According to r2SCAN, ScPd7Te2 (I4/mmm) has a shear modulus of 30.2 GPa, an elastic modulus of 84.1 GPa, a lateral contraction ratio ν of 0.39, a crystal density of 9.55 g/cm^3, a bulk modulus B of 129 GPa and a universal anisotropy index A^U of 3.3.

At the r2SCAN+rVV10 level, La8Sb4AsSe3 (R-3m, No. 166) shows a real relative permittivity (n² − k²) at 633 nm of 8.5 and an imaginary permittivity ε″ at 633 nm of 6.3.

According to r2SCAN, Ti5Fe4In (P4/mmm) has an EFG tensor eigenvalue V_zz for In of -5.70 ×10²¹ V/m², a η_Q(In) of 0.00, an In quadrupolar coupling magnitude of 106 MHz and a highest zero-field quadrupole resonance frequency of the In nuclei of 17.7 MHz.

According to r2SCAN, vaterite-type TmBO3 (C2/c, No. 15) has an electron band mass of 1.50 m_0.

According to r2SCAN+rVV10, CsCrP2Se2S5 (C2) has a formation energy relative to the convex hull of 3 meV atom⁻¹, an energy of cohesion of 3.63 eV per atom and a crystal density of 3.30 g/cm^3.

At the r2SCAN+rVV10 level, C16H17BrO4 (P21, No. 4) shows a formation energy relative to the convex hull of 208 meV atom⁻¹, an energy of cohesion of 4.86 eV per atom and a crystal density of 1.54 g/cm^3.

At the r2SCAN level, the tantalum tungsten boride TaWB2 (Amm2, No. 38) shows an average net Bader charge per Ta atom of 1.34 e, an average net Bader charge per W atom of 0.59 e and an average net Bader charge per B atom of -0.96 e.

According to r2SCAN, the manganese aluminum germanide Mn2Al5Ge5 (Cmcm, No. 63) has a 3d orbital population per Mn atom (occupied states) of 5.9, a normalized first moment of the occupied Mn 3d projected density of states about E_F of -2.55 eV, a 3p orbital population per Al atom (occupied states) of 1.9, a normalized first moment of the occupied Al 3p projected density of states about E_F of -5.04 eV, a 4s orbital population per Ge atom (occupied states) of 1.3 and a normalized first moment of the occupied Ge 4s projected density of states about E_F of -8.77 eV.

At the r2SCAN+rVV10 level, C24H20N4O4 (P-1, No. 2) shows an energy spacing of the two uppermost valence bands of 0.92 eV.

At the r2SCAN level, Sc2Mg3Co2 (Cmmm) (remark: metallic, and in good metals electrons carry most of the heat) shows a Pugh's ratio B/G of 1.57, a longitudinal speed of sound of 5.55 km/s, a transverse speed of sound of 3.26 km/s, a mean sound velocity v_m of 3.61 km/s, a Θ_D of 400 K and a κ_ph,min of 0.93 W/m-K.

According to r2SCAN, Ni7Pd intermetallic (P-6m2, No. 187) has a plasma energy of 6.22 eV, an rms band velocity at the Fermi level of 3.53 ×10⁵ m/s, an electrical resistivity times electron MFP of 5.96 ×10⁻¹⁶ Ω m², an ω_p,min of 5.86 eV, an ω_p,max of 6.39 eV and a ρ × λ (best axis) of 5.48 ×10⁻¹⁶ Ω m².

At the r2SCAN level, the barium strontium osmium oxide Ba2SrOs3O12 (R-3m, No. 166) shows a first-neighbor distance r(Os–O) of 1.79 Å, a first-neighbor distance r(Ba–O) of 2.64 Å and a first-neighbor distance r(Sr–O) of 2.68 Å.

According to r2SCAN, low-temperature LaIr2Si2 has a reflectance at 450 nm of 42 %, a reflectance at 550 nm of 41 %, a reflectance at 633 nm of 42 % and a reflectance at 650 nm of 42 %.

According to r2SCAN, Y3ScZn8 intermetallic (R3m, No. 160) has a bare Drude plasma energy of 3.63 eV, a minimum principal-axis bare plasma energy ħω_p,min of 3.52 eV, an energy of the lowest plasmon mode of 13.39 eV, a localized surface plasmon resonance quality factor −ε_1/ε_2 at 633 nm of 0.70, a solar absorptance α_s (opaque) of 36 % and a VLT (10 nm film) of 36 %.

At the r2SCAN level, Ti2AuZn intermetallic (P4/mmm, No. 123) shows a first-neighbor distance r(Ti–Au) of 2.83 Å and a first-neighbor distance r(Ti–Zn) of 2.83 Å.

At the r2SCAN+rVV10 level, the rubidium ytterbium indium telluride RbYbInTe3 (Cmcm, No. 63) shows an E_f of -1.17 eV per atom.

According to r2SCAN, Ti2VAuN (P4/mmm) has an interband part of Im ε(ω) at a photon energy of 0.5 eV of 41, an interband part of Im ε(ω) at a photon energy of 0.75 eV of 23, an interband part of Im ε(ω) at a photon energy of 1 eV of 19, an interband part of Im ε(ω) at a photon energy of 1.25 eV of 24, an interband part of Im ε(ω) at a photon energy of 1.5 eV of 29 and an interband part of Im ε(ω) at a photon energy of 2 eV of 26.

According to r2SCAN+rVV10, Ba2Ca2Rh intermetallic (C2/m, No. 12) has a stiffness matrix element C44 of 11.9 GPa, a stiffness matrix element C55 of 4.6 GPa, a stiffness matrix element C66 of 11.8 GPa, a stiffness matrix element C15 of 3.4 GPa, a stiffness matrix element C25 of 2.2 GPa and a stiffness matrix element C35 of -1.8 GPa.

At the r2SCAN + spin-orbit coupling level, FeNi (P-6m2) shows a magnetocrystalline anisotropy energy per unit volume of -1.92 MJ/m³, a magnetocrystalline energy of -0.13 meV per magnetic atom and a spin magnetisation of 1.79 T. When FeNi (L1_0, P4/mmm) is measured, the magnetic anisotropy constant is 1.3 MJ/m³ (uniaxial Ku, partially ordered, order parameter 0.4). When FeNi (fcc, Fm-3m) is measured, the saturation magnetisation is 1.6 T.

At the r2SCAN level, Ta5Nb intermetallic (Cmmm, No. 65) shows a cell volume per atom of 18.0 A^3/atom.

At the r2SCAN level, the calcium gadolinium oxide Ca2GdO3 (P-3m1, No. 164) shows an average net Bader charge per Ca atom of 1.48 e, an average net Bader charge per Gd atom of 1.61 e and an average net Bader charge per O atom of -1.52 e.

At the r2SCAN+rVV10 level, K3YAc2Se6 (C2/m) shows a cell volume per atom of 32.2 A^3/atom.

According to r2SCAN, LaPt4Sn12 intermetallic (Im-3, No. 204) has an interband part of Im ε(ω) at a photon energy of 0.5 eV of 113, an interband part of Im ε(ω) at a photon energy of 0.75 eV of 74, an interband part of Im ε(ω) at a photon energy of 1 eV of 39, an interband part of Im ε(ω) at a photon energy of 1.25 eV of 23, an interband part of Im ε(ω) at a photon energy of 1.5 eV of 24 and an interband part of Im ε(ω) at a photon energy of 2 eV of 25.

According to r2SCAN, Ca3Au2Pb3 (P-62m) has a first-neighbor distance r(Au–Pb) of 3.09 Å and a first-neighbor distance r(Ca–Au) of 3.11 Å.

At the r2SCAN level, Li3Al2 (R-3m) shows a width of the hyperbolic frequency range of 0.02 eV and an average interband dielectric loss factor ε″ over the 800–2500 nm band of 2.1.

At the r2SCAN level, NaLi6IrO6 (C2/m) shows a hole effective mass at 2 degrees from the crystallographic c direction of 8.7 m_0, a hole mass along the b-axis of 21 m_0 and a m_h* (2° from a*) of 41 m_0.

At the r2SCAN+rVV10 level, AgMnTe2 (P21/m) shows a K_0 of 40 GPa.

According to r2SCAN+U, the dysprosium chromium oxide DyCrO4 (I4122, No. 98) has an average net Bader charge per Dy atom of 2.27 e, an average net Bader charge per Cr atom of 2.11 e and an average net Bader charge per O atom of -1.10 e.

At the r2SCAN level, the potassium copper fluoride KCuF5 (Imma, No. 74) shows an energy separation to the next valence band of the same spin of 0.00 eV.

According to r2SCAN, C7H7BN2O (P21/c, No. 14) has a r²SCAN energy gap without spin-orbit interaction of 3.05 eV.

At the HSE06 level, Rb2GeTeO6 (R3) shows a calculated E_g^dir of 4.76 eV, a calculated fundamental gap including spin–orbit effects of 4.58 eV and a calculated direct band gap with SOC of 4.75 eV.

According to r2SCAN, the yttrium tin nitride Y4Sn2N (I4/mmm, No. 139) has a total magnetic moment per atom of 0.08 μB per atom.